DFT results

compound	symmetry	case	functional	remark	result
germanium(II) sulfide (GeS)	P21/m, #11	P atom occupying a S lattice site	HSE06	The perfect crystal gains by a distortion that a defect or a carrier set off in another calculation, so it is probably unstable at 0 K, and these numbers are for the undistorted form	acceptor ionization energy (−/0) 0.00 eV; (−/0) acceptor level below the conduction band 0.47 eV
GdTi0.625Sc0.375O3	Pnma, #62	substitutionally disordered alloy	r2SCAN+U	-	average magnitude of the local Gd spin moment (atomic spheres) 6.84 Bohr magnetons; average magnitude of the local Ti spin moment (atomic spheres) 0.66 Bohr magnetons